Calculated properties

compound, symmetry, theory, remark, result
Ga1 Ge1 Ir1, "F-43m, no. 216", vdW-DF3-opt2, -, lowest optical phonon at the zone centre (negative if imaginary) 154.9 cm⁻¹
Co1 Mn1 Ta4, "I422, no. 97", PET-OMat-S (machine-learned potential), -, bulk modulus 207 GPa
IrNiCu2, P4mm, LDA, -, volume 11.6 Å³/atom
Cu1 N2 Sr2, "I4/mmm, no. 139", r²SCAN, -, "resistivity times mean free path, ρλ (along c) 27.62 10⁻¹⁶ Ω m²"
ordered Mg0.4Hg0.2Zn0.4Se, "R3m, no. 160", r2SCAN+SOC, -, formation energy -0.96 eV/atom
Al3 Ga1 N3 P1, "Pm, no. 6", PET-OMAD-S (machine-learned potential), -, volume 12.6 Å³/atom
N4 Nb1 Ti1 W2, "Pmm2, no. 25", r²SCAN, -, resistivity at 300 K 69.1 μΩ cm
Nb1 Ni1 Rh1, "P63/mmc, no. 194", HSE06, -, lowest optical phonon at the zone centre (negative if imaginary) 93.72 cm⁻¹
In5AlAs2Sb4, P3m1, HSE06, doubtful: it includes the strain energy of another functional's geometry, formation energy -0.26 eV/atom
Ir1 O6 Rh1 Sr1, "P312, no. 149", MACE-MPA-0 (machine-learned potential), -, elastic constant C44 24.65 GPa; Poisson's ratio (Hill average) 0.332; longitudinal speed of sound in a polycrystal 4.453 km/s; transverse speed of sound in a polycrystal 2.235 km/s; elastic Debye temperature 305.7 K
CdPbSnSe2Te, Imm2, PET-OMat-S (machine-learned potential), -, highest zone-centre vibration of the computed cell 136.1 cm⁻¹
PtS2, P63mc, HSE06+D3(BJ), -, calculated smallest direct gap 1.826 eV